{"compound": "polar orthorhombic HfO2", "space_group": "Pca2_1, #29", "system": "nitrogen dopant on an oxygen site next to a scandium dopant on a hafnium site, charge +1, spin 1/2, on the O site with 3 Hf at a mean 2.10 Å, about C1 symmetry, nucleus: O with 1 N at 1.39 Å, 2 Hf at 2.20 to 2.41 Å and 1 Sc at 2.27 Å, 1.39 Å from the atom with the most spin", "method": "HSE", "remark": "the electron may be partly the host's own", "Fermi contact hyperfine coupling a_iso of ¹⁷O [MHz]": -11.6, "A_dip(¹⁷O) (A∥ = A_iso + 2A_dip) [MHz]": -22.4, "C_Q(¹⁷O) [MHz]": -11.3, "EFG asymmetry (V_xx − V_yy)/V_zz": 0.49, "∫(ρ↑ − ρ↓) dV over the atom's Voronoi cell [electrons]": 0.121, "s contribution to the site's PAW-sphere spin magnetisation [electrons]": 0.002}
{"compound": "bare (-111) surface of monoclinic ZrO2", "system": "surface O atom (bonded to Zr, and to C of the adsorbate; 0.5 Å above the adsorbate-free surface's top heavy atom) beside reacted CF2 (split into CF (on O and Zr) and F (on Zr)), coverage 0.75 per nm²", "method": "PBEsol ΔSCF on r2SCAN+rVV10 geometries", "remark": "its lab check passed, but had no case like this; other products may be lower", "O 1s core-level binding energy (CLBE, from the surface's pre-adsorption vacuum level, aligned to one measured peak) [eV]": 537.80, "XPS chemical shift of O 1s from the substrate component [eV]": 2.46}
{"compound": "α-cristobalite SiO2(101) surface with 4.9 single silanol groups per nm²", "system": "band of the free N-H stretch of hydrogen-bonded NH2 bonded to Mo (one mode per cell) at the reacting site after the step O-MoOCl3* + NH3 → O-MoOCl2(NH2)* + HCl (earlier: MoOCl4 binds at O-H and loses Cl as HCl), 1.6 nm² cell", "method": "rev-vdW-DF2", "remark": "the product may have lower forms", "⟨d⟩ of the stretching bonds [Å]": 1.024}
{"compound": "the reaction Ru(acac)2(CO)2* → Ru(acac)2(CO)* + CO* on Ru(10-15) precovered with 5.9 Al per nm²", "system": "1.69 nm² cell, acac: acetylacetonate", "method": "rev-vdW-DF2", "remark": "this method missed its lab check on clean surfaces' barriers", "activation energy from the adsorbed reactant [eV]": 1.04, "apparent activation energy relative to the gas-phase reactant [eV]": -3.50}